Simulation summary

Task: estimate the GGA-PBEsol result for Fe3Co2 (space group Fmmm) (+1% biaxial strain in the (100) plane).
Answer: longest Fe–neighbour distance in the first coordination sphere 2.440 angstrom and strain perpendicular to the (100) plane -1.215 %

Q: What does GGA-PBE give for Fe7NiB4 (space group Amm2) (at 10 GPa)?
A: The longest Fe–neighbour distance in the first coordination sphere is 2.660 angstrom and the (V − V_0)/V_0 is -3.932 %.

Q: What does GGA-PBE give for Cu2FeSnS4 (space group Fmm2) (+3% biaxial strain in the (001) plane)?
A: The longest Fe–neighbour distance in the first coordination sphere is 2.309 angstrom and the strain perpendicular to the (001) plane is -3.780 %.

Task: estimate the GGA-PBEsol result for FeCoPtNi (space group Pmm2) (-1.6% uniaxial strain along [010]).
Answer: longest Fe–neighbour distance in the first coordination sphere 2.630 angstrom and average lateral strain 0.661 %

Task: estimate the GGA-PBEsol result for NiFe (space group C2/m, No. 12) (+0.75% biaxial strain in the (001) plane).
Answer: longest Fe–neighbour distance in the first coordination sphere 2.554 angstrom and strain perpendicular to the (001) plane -0.726 %

Task: estimate the GGA-PBE result for MnFePtNi (space group Pmmm, No. 47).
Answer: longest Fe–neighbour distance in the first coordination sphere 2.676 angstrom

Task: estimate the GGA-PBEsol result for iron distannide (FeSn2) (space group Fmmm, No. 69).
Answer: longest Fe–neighbour distance in the first coordination sphere 2.747 angstrom

Q: What does GGA-PBE give for MnFe3 (space group C2/m, No. 12) (+4.5% uniaxial strain along [001])?
A: The longest Fe–neighbour distance in the first coordination sphere is 2.583 angstrom and the average lateral strain is -0.518 %.

Q: What does GGA-PBEsol give for SrFe2P4O14 (space group P-1, No. 2) (remark: not the ground state)?
A: The longest Fe–neighbour distance in the first coordination sphere is 2.118 angstrom.

Task: estimate the rev-vdW-DF2 result for iron selenide (FeSe) (space group Cmme, No. 67) (at 1 GPa).
Answer: longest Fe–neighbour distance in the first coordination sphere 2.580 angstrom and (V − V_0)/V_0 -2.730 %

Q: What does GGA-PBEsol give for Fe5Co2 (space group Fmmm) (+0.8% biaxial strain in the (001) plane)?
A: The longest Fe–neighbour distance in the first coordination sphere is 2.442 angstrom and the strain perpendicular to the (001) plane is -0.578 %.

Q: What does GGA-PBEsol give for FeNiB (space group Fmmm, No. 69) (+1.5% uniaxial strain along [001])?
A: The longest Fe–neighbour distance in the first coordination sphere is 2.682 angstrom and the average lateral strain is -0.510 %.

Q: What does GGA-PBEsol give for Fe2PtPdNi4 (space group Pmmm, No. 47) (-2% biaxial strain in the (001) plane)?
A: The longest Fe–neighbour distance in the first coordination sphere is 2.573 angstrom and the strain perpendicular to the (001) plane is 2.240 %.

Task: estimate the GGA-PBE result for Fe3P2O10 (space group C2/m, No. 12) (+1% uniaxial strain along [100]).
Answer: longest Fe–neighbour distance in the first coordination sphere 2.145 angstrom and average lateral strain -0.217 %

Q: What does GGA-PBEsol give for MnFeNiO4 (space group Imma)?
A: The longest Fe–neighbour distance in the first coordination sphere is 1.897 angstrom.

Q: What does GGA-PBEsol give for FeNiB2 (space group Amm2) (-1.5% biaxial strain in the (001) plane)?
A: The longest Fe–neighbour distance in the first coordination sphere is 2.113 angstrom and the strain perpendicular to the (001) plane is 1.218 %.